First-principles data

According to r2SCAN, orthorhombic Fe5Co2Al7 [Cmmm] has an energy of formation of -0.29 eV per atom.

At the r²SCAN+rVV10 level, Mn7Ge3 [I4/mmm] shows an energy of formation of -0.20 eV per atom.

According to r2SCAN, orthorhombic Nb4Ge3 [I222] has an energy of formation of -0.49 eV per atom.

According to r2SCAN, SrCuIn5 [Cmmm] has an energy of formation of -0.31 eV per atom.

According to r2SCAN, trigonal Ca2ScS3 [P-3m1] has an energy of formation of -2.31 eV per atom.

At the r²SCAN+rVV10 level, triclinic IrMo5Te8 [P1] (non-spin-polarized) shows an energy of formation of -0.31 eV per atom.

At the r2SCAN level, tetragonal Y3SiH4 [P4/mmm] shows an energy of formation of -0.77 eV per atom.

According to r2SCAN, orthorhombic zirconium dioxide [Cmcm] has an energy of formation of -3.41 eV per atom. Experimentally, ZrO2 (phase not stated) has a formation enthalpy of -1097 kJ/mol (298 K).

At the SCAN level, CsCN [R3m] shows an energy of formation of -0.38 eV per atom. In experiments on CsCN (Pm-3m), the formation enthalpy is -27 kcal/mol (298 K).

According to r²SCAN+D4, rhombohedral Li2Bi4Se7 [R-3m] has an energy of formation of -0.62 eV per atom.

According to r²SCAN+U+rVV10, monoclinic Nb2VO7 [C2] has an energy of formation of -2.78 eV per atom.

According to r²SCAN+rVV10, PbSnSe3 [Pnma] has an energy of formation of -0.53 eV per atom.